First-principles data

rev-vdW-DF2//r²SCAN+rVV10 gives the reaction Hf(NMe2)4 → HfC8H24N4(H)* (in which the surface's O-H bond parts, with what it took from the surface in brackets; Hf(NMe2)4 = tetrakis(dimethylamido)hafnium) at a full inhibitor layer of butyltrihydroxysilane (bound by Si(nBu)(OH)3 + OH* → SiC4H11O3* + H2O; 4.2 per nm²) on amorphous HfO₂ with 6.7 OH/nm² (supercell area of 1.19 nm²) (remark: not checked against measurements; from a constrained structure, not a true saddle; one patch of a glass that a learned potential made; the reference layer relaxed to a lower form; the top may be a constrained point on the way into the layer) an ETS relative to the separated reactants of 0.62 eV.

r²SCAN+rVV10 predicts that the reaction CHO2* + H2O → HCOOH + OH* at a full inhibitor layer of HCOOH (bound by HCOOH → CHO2* + ½ H2; 7.4 per nm²) on pristine W(110) (supercell area of 1.48 nm²) has a H–O separation at the saddle point for the bond that forms of 0.99 Å, an O–H separation at the saddle point for the bond that breaks of 2.09 Å, a shorter of the two scissile oxygen–tungsten bond distances at the transition state of 2.10 Å, a longer of the two scissile O–W bond lengths in the TS geometry of 4.32 Å, a lower limit on the imaginary-mode wavenumber at the TS of 276 cm⁻¹ and a zero-point correction to the activation energy measured from the separated reactants of 0.08 eV.

transition-state theory on r²SCAN+rVV10 gives the reaction [C5H4N]* + Ru(chd)(CO)3 → [C5H4N]Ru(chd)(CO)2* + CO (Ru(chd)(CO)3 = tricarbonyl(1,3-cyclohexadiene)ruthenium) at a full inhibitor layer of pyridine (bound by pyridine → C5H4N* + ½ H2; 4.7 per nm²) on pristine Cu(111) (1.48 nm² surface unit cell, gas-phase pressure of 10 Pa) (remark: not checked against measurements; a surface atom is drawn up, over an unknown barrier; from a constrained structure, not a true saddle; with estimated vibrations) an Arrhenius Ea of the reaction from the adsorbed state at 250 °C of 3.55 eV, a log10(A / s⁻¹) for the reaction from the adsorbed state at 250 °C of 14.1, a log10 of the rate constant from the adsorbed state in s⁻¹ at 250 °C of -20.1 and a log10 of the reactive sticking probability at 250 °C of -35.0.

r²SCAN+rVV10 predicts that bis(cyclopentadienyl)dimethylhafnium adsorbed on a full inhibitor layer of trimethoxy(propyl)silane (bound by Si(nPr)(OMe)3 → SiC6H15O3* + ½ H2; 1.9 per nm²) on pristine Ru(0001) (supercell area of 1.57 nm²) (remark: not checked against measurements) has a molecular adsorption energy (negative if bound) of -0.69 eV.

optB88-vdW//r²SCAN+rVV10 predicts that the reaction Ru(acac)2* + H2 → RuH(acac)* + Hacac on amorphous Si3N4 with 4.3 NH2 and 4.3 NH per nm², carrying the product of N-H* + Ru(acac)3 → N-Ru(acac)2* + Hacac (2.33 nm² cell) (remark: not checked against measurements; a higher saddle may lie on the way; an approximate top, which may be no true saddle; its edge-sharing tetrahedra may be unusually reactive; one patch of a glass that a learned potential made; the slab has a lower form) has an activation barrier from the adsorbed state of 1.26 eV and an ETS relative to the separated reactants of 1.15 eV.

optB88-vdW//r²SCAN+rVV10 predicts that the reaction Ru(tmm)(CO)3 → Ru(tmm)(CO)2* + CO* (Ru(tmm)(CO)3 = tricarbonyl(trimethylenemethane)ruthenium) at a full inhibitor layer of CF3C2H4SH (bound by CF3C2H4SH → C3H4SF3* + ½ H2; 5.6 per nm²), less one molecule per cell, on bare TiN(100) surface (supercell area of 1.78 nm²) (remark: not checked against measurements; a structure isn't fully relaxed; from a constrained structure, not a true saddle) has an ETS relative to the separated reactants of 2.50 eV and a ΔETS, inhibited minus uninhibited surface, each at its best site of 3.07 eV.

optB88-vdW//r²SCAN+rVV10 gives the reaction Ru(EtCp)* + H2 → RuH* + EtCpH on amorphous MoO3 with 4.1 OH per nm² (a model of molybdenum's native oxide), carrying the product of O-H* + Ru(EtCp)2 → O-Ru(EtCp)* + EtCpH (supercell area of 1.46 nm²) (remark: not checked against measurements; one patch of a glass that a learned potential made) a reaction energy to the fully separated products, referenced to the separated reactants of 2.15 eV.

transition-state theory on HSE06-D3(BJ)//r²SCAN+rVV10 gives the reaction O-H* + MoO2Cl2 → O-MoO2Cl* + HCl at a full inhibitor layer of phenol (bound by phenol + OH* → C6H5O* + H2O; 4.1 per nm²), less one molecule per cell, on amorphous SiO2 with 4.1 OH per nm² (1.45 nm² cell, gas at 10 Pa) (remark: not checked against measurements; one patch of a glass that a learned potential made; the slab has a lower form; with estimated vibrations) an Arrhenius Ea of the reaction from the adsorbed state at 400 °C of 1.54 eV, a log10 of the rate constant from the adsorbed state in s⁻¹ at 400 °C of 0.2, a log10 kr (reverse reaction, kr in s⁻¹) at 400 °C of 11.6 and a log10 of the reactive sticking probability at 400 °C of -12.4.

r²SCAN+rVV10 predicts that the reaction O-H* + Ru(C6H6)(chd) → O-Ru(chd)(C6H6·H)* (Ru(C6H6)(chd) = (benzene)(1,3-cyclohexadiene)ruthenium) on hydroxylated monoclinic ZrO2(-111), with 4.5 bridging OH per nm² (1.33 nm² cell) has a q_Bader of the reacting O atom at the transition state of -1.26 e, a q_Bader of the reacting H atom at the transition state of 0.35 e, a q_Bader of the reacting Ru atom at the transition state of 0.72 e and a q_Bader of the reacting C atom at the transition state of -0.21 e.

HSE06-D3(BJ)//r²SCAN+rVV10 predicts that the reaction Ru(tmm)(CO)3 → Ru(tmm)(CO)2* + CO (Ru(tmm)(CO)3 = tricarbonyl(trimethylenemethane)ruthenium) at a full inhibitor layer of (dimethylamino)trimethylsilane (bound by SiMe3(NMe2) + H* → SiC3H9* + C2H7N; 2.8 per nm²) on hydroxylated wurtzite ZnO(0001), with 5.6 bridging OH per nm² (1.44 nm² cell) (remark: not checked against measurements; a structure isn't fully relaxed; from a constrained structure, not a true saddle; the polar slab has an unscreened field) has an ETS relative to the separated reactants of 2.96 eV, an activation barrier from the adsorbed state of 3.37 eV and a ΔETS, inhibited minus uninhibited surface, each at its best site of 2.26 eV.

transition-state theory on rev-vdW-DF2//r²SCAN+rVV10 gives the reaction MoF6 → MoF5* + F* at a full inhibitor layer of acetic acid (bound by AcOH → C2H3O* + O* + ½ H2; 3.9 per nm²) on bare Mo(110) (1.54 nm² cell, gas at 10 Pa) (remark: not checked against measurements; from a constrained structure, not a true saddle; other bonds change too; the adsorbed precursor is ionized, so this holds only at about one per cell; the product can fall back, so it assumes a further step that takes 1 s; with estimated vibrations) a log10(net TOF / s⁻¹) at 250 °C, without competing reactions of 1.2, a log10(net TOF / s⁻¹) at 400 °C, without competing reactions of -1.9 and a log10(net TOF / s⁻¹) at 550 °C, without competing reactions of -3.7.

transition-state theory on optB88-vdW//r²SCAN+rVV10 predicts that H2 adsorbed on a full inhibitor layer of butanoic acid (bound by nPrCOOH + OH* → C4H7O2* + H2O; 4.5 per nm²) on amorphous Al₂O₃ with 7.2 OH/nm² (1.11 nm² surface unit cell, gas-phase pressure of 10 Pa) (remark: r2SCAN+rVV10 missed its lab check on layers' densities and losses; one patch of a glass that a learned potential made; the reference surface relaxed to a lower form; the slab has a lower form) has a common logarithm of the fraction of sites occupied by the intact molecule at equilibrium at 250 °C, disregarding reactions of -8.2.

rev-vdW-DF2//r²SCAN+rVV10 predicts that the reaction O-[C6H11]* + MoO2Cl2 → O-MoOCl2(O[C6H11])* at a full inhibitor layer of 3-hexyne (bound by hexyne + H* → C6H11*; 2.7 per nm²), less one molecule per cell, on OH-terminated a-WO₃ (4.1 OH/nm²) as a model for tungsten native oxide (supercell area of 1.46 nm²) (remark: not checked against measurements; one patch of a glass that a learned potential made) has an ETS relative to the separated reactants of 1.60 eV, an activation barrier from the adsorbed state of 2.05 eV and a reaction energy to the adsorbed products, relative to the separated reactants of -0.14 eV.

optB88-vdW//r²SCAN+rVV10 gives the reaction Ge-H* + MoOCl4 → Ge-MoOCl3* + HCl on H-terminated Ge(100)-(2×1), one H per surface dimer atom (supercell area of 1.28 nm²) (remark: r2SCAN+rVV10 missed its lab check on barriers; an electron probably moves on adsorption; the path was followed in a higher electronic state) an activation barrier from the adsorbed state of 1.04 eV.

rev-vdW-DF2//r²SCAN+rVV10 predicts that the reaction Hf(OiPr)4 → HfC12H28O4(H)* (in which the surface's Si-H bond parts, with what it took from the surface in brackets; Hf(OiPr)4 = tetraisopropoxohafnium) on H-terminated Si(100)-(2×1), one H per surface dimer atom (supercell area of 2.36 nm²) (remark: r2SCAN+rVV10 missed its lab check on barriers) has an activation barrier from the adsorbed state of 0.90 eV and an ETS relative to the separated reactants of 0.17 eV.

optB88-vdW//r²SCAN+rVV10 predicts that the reaction Ru(cymene)(chd) → C16H21Ru* + H* (by C-H scission, and then H2O leaves to the gas, taking the surface's OH with it; Ru(cymene)(chd) = (1,3-cyclohexadiene)(p-cymene)ruthenium) on Cu₂O(100) with bridging OH at an areal density of 5.6/nm², standing in for copper's native oxide (supercell area of 1.43 nm²) (remark: not checked against measurements; the gaseous product is hardly bound there) has a reaction energy to the adsorbed products, relative to the separated reactants of 0.10 eV.